Simulation summary

Crystal, Space group, System, Method, Remark, Total spin magnetic moment of the cell [Bohr magnetons], Maximum local spin moment [Bohr magnetons]
tetragonal SrHfO₃, -, "Au-for-Hf substitution (Au_Hf), substituted fraction x = 1/8", DFT-PBEsol, doubtful, 0.111, 0.046
Be1 Cd1 S4 Zn2, "Cm, #8", "P-for-S substitution (P_S) (site 1 of 8), substituted fraction x = 1/16", r2SCAN+rVV10, "doubtful: the moment doesn't fit the electron count, so bands are partly filled on this k-mesh", 0.778, 0.267
orthorhombic CuGeO3, Pmma, "F substituting for O (3-fold site), 1 in 18", r2SCAN+rVV10, not the ground state, 5, 0.702
SrYAgSTe2, Cmcm, "neutral Y vacancy, 36-atom cell", DFT-PBEsol, "doubtful: the cell, or its vacuum, may be too small for this result", 0.438, 0.032
I1 La1 Na2 O6, "R3̄, #148", "Ba-for-La substitution (Ba_La), substituted fraction x = 1/7", DFT (r2SCAN), -, 0.999, 0.037
Ba3 Ni1 O4, "R3̄c, #167", "Cr-for-Ni substitution (Cr_Ni), substituted fraction x = 1/4", DFT (r2SCAN), doubtful: two programs disagree under PBEsol, 8, 1.670
Ba1 Pb2 S3, "P3̄m1, #164", "P-for-S substitution (P_S) (next to 3 Ba and 3 Pb), doped with 8.33% phosphorus", r2SCANh, doubtful, 0.000, 0.000
FePdNi2N, P4/mmm, "C substituting for N, 1 in 6", HISS, -, 27.98, 3.498
anti-B-sesquioxide-type Mg₃N₂, "C2/m, #12", "neutral vacancy on the Mg sublattice (V_Mg) (site 4 of 5), 45-atom simulation cell", DFT-PBEsol, -, 1.926, 0.246
Ba1 O6 Sc2 Zr1, "Pmn2₁, #31", "Y-for-Ba substitution (Y_Ba), substituted fraction x = 1/4", DFT-PBEsol, -, 1, 0.180
As1 In6 N2 P3, "P3m1, #156", "C-for-N substitution (C_N) (site 2 of 2), substituted fraction x = 1/8", WC, "doubtful: the moment doesn't fit the electron count, so bands are partly filled on this k-mesh", 0.520, 0.088
Ag1 Br4 Cl2 Cu1 Rb2, "I4/mmm, #139", "S-for-Cl substitution (S_Cl), substituted fraction x = 1/8", DFT (r2SCAN), "doubtful: the moment doesn't fit the electron count, so bands are partly filled on this k-mesh", 1.594, 0.619